Computed values

Formula & Symmetry & Case & Theory & Number of unpaired spins in charge state +1 & Number of unpaired spins in charge state 0 & Number of unpaired spins in charge state -1 \\
\hline
SbP$_{5}$O$_{14}$ & Pnma & Sn$_{Sb}$ defect & r2SCAN with HSE06 band edges & 0.00 & 1 & 0.00 \\